At the r2SCAN level, SrN6 [Fddd] (at 2.5 gigapascals) shows a volume of 14.1 Å³ per atom.
According to PBEsol, CsAlSeS [Ama2] has a bulk modulus of 15 GPa.
At the HSE06 level, MgLaNi2Ge2 [P-3m1] shows a calculated band gap of 0.00 eV.
At the GAM level, NiPdIn2 [P4/mmm] shows a density of states within about 0.4 eV of the Fermi level of 0.450 states/eV per atom and an energy of mixing from PdIn and NiIn in the Pm-3m structure of 27.44 meV/atom.
According to PET-OMat-S (machine-learned potential), HfTiFe10 [C2/m] has a bulk modulus of 162 GPa.
At the PBEsol level, ordered Ga0.75Al0.25N [Pmm2] shows a formation energy of -0.80 eV per atom.
At the HSE06 level, Li2CdSiSeS2Te [P1] shows a calculated band gap of 2.62 eV.
According to HSE06, MgLa2 [Cmcm] (biaxial ε_∥ = -0.5%, (001) plane) has a density of states within about 0.2 eV of the Fermi level of 1.004 states/eV per atom, an energy relative to the unstrained cell of 0.270 meV/atom and a mean in-plane stress, positive in tension of -0.344 GPa.
According to mBEEF, Ra3Sr3Te2O4 [P-1] (remark: doubtful: it includes the strain energy of another functional's geometry) has a formation energy of -2.41 eV per atom.
According to PBEsol, Mn2Fe2Ni [I4mm] (remark: doubtful) has an elastic constant C13 of 142.4 GPa, an elastic constant C33 of 320.4 GPa, an elastic constant C44 of 140.5 GPa, a largest spin moment on one atom of 2.304 μB, a Poisson's ratio (Hill average) of 0.269 and a longitudinal speed of sound in a polycrystal of 6.269 km/s.
At the HSE06 level, Cs4AuCuAs2 [C2/m] shows a calculated band gap of 1.57 eV.
According to WC, PtGeTe [Pmn21] has a volume of 21.3 Å³ per atom.
According to PBEsol, Ca2ZrPbO6 [R3] (remark: doubtful) has a hole mass (harmonic mean over directions) of 2.316 m_e.
According to r2SCAN+D3(BJ)-ATM, RbAuO2 [Cmcm] has a static dielectric constant of 5.8.
At the r2SCAN level, ZrIrGa5 [P4/mmm] shows a volume of 17.0 Å³ per atom.
According to LDA, SbInS3 [R3c] has a formation energy of -0.47 eV per atom.